First-principles data

Formula & Space group & System & Method & Electron affinity [eV] \\
\hline
CuLiBr2 & P-4m2 & two-dimensional structure, 1 layer & PBE+D3(BJ) & 3.0 \\
c-BP(110) slab & - & 20.8 Å film & PBEsol & 5.2 \\